Computed values

amorphous HfO₂ film surface with an areal OH density of 6.7/nm², reaction O-H* + HfCp2Cl2 → O-Hf(C5H5)2Cl* + HCl (HfCp2Cl2 = dichlorobis(cyclopentadienyl)hafnium), lateral cell area 1.19 nm², under 10 Pa of gas / transition-state theory on ωB97M-V//r²SCAN+rVV10 (remark: r2SCAN+rVV10 missed its lab check on sticking probabilities; one patch of a glass that a learned potential made) / log10 of the net turnover frequency in s⁻¹ at 150 °C, neglecting competing reactions: 2.9 / log10 of the net turnover frequency in s⁻¹ at 250 °C, neglecting competing reactions: 4.0 / log10 of the net turnover frequency in s⁻¹ at 350 °C, neglecting competing reactions: 3.9 / log10 of the net turnover frequency in s⁻¹ at 450 °C, neglecting competing reactions: 3.6
amorphous SiO₂ film surface with an areal OH density of 4.1/nm², reaction C3H9OSi* + H* → C3H10OSi at a full inhibitor layer of (dimethylamino)trimethylsilane (bound by SiMe3(NMe2) + H* → SiC3H9* + C2H7N; 2.8 per nm²), 1.45 nm² supercell / transition-state theory on ωB97M-V//r²SCAN+rVV10 (remark: r2SCAN+rVV10 missed its lab check on layers' densities and losses; a lower path may exist; an unconfirmed saddle; one patch of a glass that a learned potential made; the loss may only thin the layer; the slab has a lower form; with estimated vibrations) / log10 of the net turnover frequency in s⁻¹ at 150 °C, neglecting competing reactions: -5.7 / log10 of the net turnover frequency in s⁻¹ at 250 °C, neglecting competing reactions: -1.7 / log10 of the net turnover frequency in s⁻¹ at 350 °C, neglecting competing reactions: 0.8 / log10 of the net turnover frequency in s⁻¹ at 450 °C, neglecting competing reactions: 2.6
bare TiN(100) slab, reaction [C2H5O]* + Ru(EtCp)2 → EtCp* + [C2H5O]Ru(EtCp) (Ru(EtCp)2 = bis(ethylcyclopentadienyl)ruthenium) at a full inhibitor layer of ethanol (bound by EtOH → C2H5O* + ½ H2; 6.7 per nm²), lateral cell area 1.78 nm², under 10 Pa of gas / transition-state theory on r²SCAN+rVV10 (remark: not checked against measurements; from a constrained structure, not a true saddle; the final products' energy is unknown; with estimated vibrations) / log10 of the net turnover frequency in s⁻¹ at 150 °C, neglecting competing reactions: -96.3 / log10 of the net turnover frequency in s⁻¹ at 250 °C, neglecting competing reactions: -78.2 / log10 of the net turnover frequency in s⁻¹ at 350 °C, neglecting competing reactions: -65.8
amorphous TiO2 with 4.1 OH per nm², reaction O-H* + Ru(tmm)(CO)3 → O-Ru(CO)3(tmm·H)* (Ru(tmm)(CO)3 = tricarbonyl(trimethylenemethane)ruthenium) at a full inhibitor layer of acetylacetone (enol) (bound by Hacac + OH* → C5H7O2* + H2O; 2.0 per nm²), less one molecule per cell,, 1.46 nm² cell, gas at 10 Pa / transition-state theory on optB88-vdW//r²SCAN+rVV10 (remark: not checked against measurements; one patch of a glass that a learned potential made; the product can fall back, so it assumes a further step that takes 1 s; with estimated vibrations) / log10 of the net turnover frequency in s⁻¹ at 150 °C, neglecting competing reactions: -6.4 / log10 of the net turnover frequency in s⁻¹ at 250 °C, neglecting competing reactions: -7.8 / log10 of the net turnover frequency in s⁻¹ at 350 °C, neglecting competing reactions: -8.8
amorphous Al₂O₃ film surface with an areal OH density of 7.2/nm², reaction O-[C3H9Si]* + Mo(NMe2)4 → O-Mo(NMe2)3* + [C3H9Si]NMe2 (Mo(NMe2)4 = tetrakis(dimethylamido)molybdenum) at a full inhibitor layer of (dimethylamino)trimethylsilane (bound by SiMe3(NMe2) + H* → SiC3H9* + C2H7N; 2.7 per nm²), lateral cell area 1.11 nm², under 10 Pa of gas / transition-state theory on rev-vdW-DF2//r²SCAN+rVV10 (remark: not checked against measurements; one patch of a glass that a learned potential made; the slab has a lower form; with estimated vibrations) / log10 of the net turnover frequency in s⁻¹ at 150 °C, neglecting competing reactions: -27.9 / log10 of the net turnover frequency in s⁻¹ at 250 °C, neglecting competing reactions: -23.6 / log10 of the net turnover frequency in s⁻¹ at 350 °C, neglecting competing reactions: -20.6
amorphous Si₃N₄ film surface with NH₂ and NH site densities of 4.3 and 4.3 nm⁻², respectively, reaction N-H* + HfCl4 → N-HfCl3* + HCl at a full inhibitor layer of CF3COOH (bound by CF3COOH + NH2* → C2O2F3* + NH3; 3.4 per nm²), lateral cell area 1.16 nm², under 10 Pa of gas / transition-state theory on rev-vdW-DF2//r²SCAN+rVV10 (remark: not checked against measurements; from a constrained structure, not a true saddle; its edge-sharing tetrahedra may be unusually reactive; one patch of a glass that a learned potential made; the slab has a lower form; with estimated vibrations) / log10 of the net turnover frequency in s⁻¹ at 150 °C, neglecting competing reactions: -9.0 / log10 of the net turnover frequency in s⁻¹ at 250 °C, neglecting competing reactions: -7.7 / log10 of the net turnover frequency in s⁻¹ at 350 °C, neglecting competing reactions: -6.7
bare (110) face of tungsten, reaction Hf(MeCp)2Me(OMe) → C14H19HfO* + H* (by C-H scission; Hf(MeCp)2Me(OMe) = methoxo(methyl)bis(methylcyclopentadienyl)hafnium) at a full inhibitor layer of (dimethylamino)trimethylsilane (bound by SiMe3(NMe2) → SiC5H14N* + ½ H2; 2.0 per nm²), lateral cell area 1.48 nm², under 10 Pa of gas / transition-state theory on rev-vdW-DF2//r²SCAN+rVV10 (remark: not checked against measurements; assumes that the H is carried off; from a constrained structure, not a true saddle; the inhibitors move aside, over an unknown barrier; the top may be a constrained point on the way into the layer; with estimated vibrations) / log10 of the net turnover frequency in s⁻¹ at 150 °C, neglecting competing reactions: -8.2 / log10 of the net turnover frequency in s⁻¹ at 250 °C, neglecting competing reactions: -7.6 / log10 of the net turnover frequency in s⁻¹ at 350 °C, neglecting competing reactions: -7.1
bare (0001) face of ruthenium, reaction [C6H5N]H* + Hf(NEtMe)4 → [C6H5N]Hf(NEtMe)3* + HNEtMe (Hf(NEtMe)4 = tetrakis(ethylmethylamido)hafnium) at a full inhibitor layer of aniline (bound by aniline → C6H6N* + ½ H2; 1.9 per nm²), lateral cell area 1.57 nm², under 10 Pa of gas / transition-state theory on r²SCAN+rVV10 (remark: not checked against measurements; with estimated vibrations) / log10 of the net turnover frequency in s⁻¹ at 150 °C, neglecting competing reactions: 2.0 / log10 of the net turnover frequency in s⁻¹ at 250 °C, neglecting competing reactions: 0.3 / log10 of the net turnover frequency in s⁻¹ at 350 °C, neglecting competing reactions: -0.9